Computed values

Calculations on a (110)-oriented surface of barium metavanadate (#21) with r2SCAN (remark: perhaps lowered by a distortion) yield a surface formation energy of 0.61 J/m².

With r2SCAN+rVV10, we obtain for a (001)-oriented surface of Pr₄SnBi₂ (#122) a surface formation energy of 0.99 J/m².

With r2SCAN, we obtain for a (103)-oriented surface of paraelectric strontium bismuth niobium oxide (remark: perhaps lowered by a distortion) a surface formation energy of 0.91 J/m².

With r2SCAN, we obtain for a (213̄4)-oriented surface of Gd₃YO₆ (#148) a surface formation energy of 1.24 J/m².